First-principles data

We ran HSE06 hybrid DFT on YRhTe (F-43m, No. 216) and found that its calculated bandgap energy is 0.88 eV. We ran r2SCAN+U on MnB2O4 (C2/c, No. 15) and found that its maximum local magnetic moment is 4.25 μB and its μ_0M_s is 0.00 T. We ran HSE06 hybrid DFT on ordered Ge0.5Si0.5P (R3m, No. 160) and found that its calculated bandgap energy is 1.10 eV. We ran r2SCAN+rVV10 on TlReOCl5 (Cc, No. 9) and found that its maximal altermagnetic spin-splitting energy is 0.32 eV, its average altermagnetic spin splitting is 0.039 eV and its energy of the lowest non-altermagnetic order relative to the lowest altermagnetic order is 0.0 meV per magnetic atom. When Ta2VPN (Cmcm) is calculated with r2SCAN meta-GGA, the total magnetic moment per atom is 0.00 μ_B/atom. When LiCo2H2 (P-3m1) (double counting: fixed, kelvin: 600) is calculated with PBEsol+DMFT at 600 K with a fixed double counting, the magnetic-ion PDOS normalized to the total DOS at the poorer DMFT gap edge (0 when the gap is absent or determined by a wide band) is 0.0 %. We ran r2SCAN+U+rVV10 on Cs2KMoCl6 (Fm-3m) and found that its total magnetic moment per atom is 0.00 μ_B/atom. When α-HIO3 is calculated with r2SCAN+D4, the density is 4.79 g cm⁻³ and the energy above the lowest-energy combination of other phases is 0 meV per atom. In experiments on it, the density is 4.63 g/cm³ (single crystal, 293 K, ultrasonic velocity).